DFT results

| Compound | Case | Theory | Remark | Result |
|---|---|---|---|---|
| surface reaction N2O_ads → NO_ads + N_ads on Mo(110) with 10.7 × 10¹⁴ cm⁻² of preadsorbed CO | 1.12 nm² cell | harmonic transition-state theory on optB88-vdW//rev-vdW-DF2 | the same calculation in rev-vdW-DF2 missed its lab check on clean surfaces' barriers; the barrier may be too high, as the path starts above the reactants' lowest state | log10 of the backward rate constant in s⁻¹ (300 °C, per site at unit coverages) -3.7 |
| on Ru(10-11), the step SiH3OC(CH3)(CHC(CH3)(O))(a) → acac(a) + SiH3(a) | acac: acetylacetonate | harmonic transition-state theory on RPBE//rev-vdW-DF2 | the path may rise further; it probably has a faster way to split; only an estimate, as no saddle converged | log10 of the backward rate constant in s⁻¹ (300 °C, per site at unit coverages) -6.9; log10 of the reaction probability per collision from the gas (300 °C) -5.2 |
| reaction Ir(MeCp)(cod)* + O* → Ir(cyclo[CH2CH2CHCHCH2CHCHCH])(MeCp)* + OH* on Ir(100) | cod: 1,5-cyclooctadiene | harmonic transition-state theory on optB88-vdW//rev-vdW-DF2 | the same calculation in rev-vdW-DF2 missed its lab check on barriers; an adsorbate's ring lies on the surface, and has nearly left its metal; close to its periodic image, so may depend on the cell's size | log10 of the backward rate constant in s⁻¹ (300 °C, per site at unit coverages) -22.1 |
| the reaction RhCp(CO)2* + O* → Rh(CO)2* + cyclo[CH(O)CHCHCHCH]* on Rh(100) | - | harmonic transition-state theory on rev-vdW-DF2 | this method missed its lab check on barriers; the path's real top is probably higher; only an estimate, as no saddle converged | log10 of the backward rate constant in s⁻¹ (300 °C, per site at unit coverages) 3.7 |
| the reaction Si2H6* → SiH3SiH2* + H* on Si-terminated tetragonal MoSi2(112) precovered with 1.8 C6H6 per nm² | 1.65 nm² cell | harmonic transition-state theory on RPBE//rev-vdW-DF2 | an adsorbed state may be short-lived; DFT didn't follow the whole path | log10 of the backward rate constant in s⁻¹ (300 °C, per site at unit coverages) 2.6 |
| elementary step SiH2I2* → SiHI2* + H* on the Ni/Si-terminated NiSi(111) surface precovered by 0.6 iPr-dad nm⁻² | 1.54 nm² cell, iPr-dad: 1,4-diisopropyl-1,4-diazabutadiene | harmonic transition-state theory on rev-vdW-DF2 | this method missed its lab check on clean surfaces' barriers; a lower path, on which other bonds change too, may exist; further bonds break past the saddle | log10 of the backward rate constant in s⁻¹ (300 °C, per site at unit coverages) 2.6; log10 of the reaction probability per collision from the gas (300 °C, if the layer doesn't block it) 0.0 |